Calculated properties

Crystal, Symmetry, Functional, zz component of the Ge electric-field-gradient tensor in its principal axis system [×10²¹ V/m²], Asymmetry parameter of the electric field gradient at Ge, Ge quadrupolar coupling magnitude [MHz], Maximum germanium nuclear quadrupole resonance (NQR) frequency [MHz], zz component of the S electric-field-gradient tensor in its principal axis system [×10²¹ V/m²], Asymmetry parameter of the electric field gradient at S
GeLi2RaS4, "I-42m, No. 121", r²SCAN, -0.48, 0.00, 2.27, 0.378, 14.1, 0.15